Simulation summary

r2SCAN-D4//ωB97X-D3(BJ) run on gas-phase dissociative electron attachment e⁻ + SiMe3(dmae) → SiMe3 + dmae⁻, dmae: 2-dimethylaminoethoxo (remark: not checked against measurements) finished: thermodynamic threshold (T = 0 K) = 2.99 eV
HSE06 on r2SCAN+rVV10 geometries run on anatase TiO2, (100) film at +2% biaxial strain, space group Imma (remark: not checked against measurements) finished: theoretical energy gap = 3.7 eV